## GaYZn3 (I4mm, #107)
r²SCAN results
L* (CIELAB colour): 75
a* value: 1
b* value: 0.00
chroma (C*_ab): 1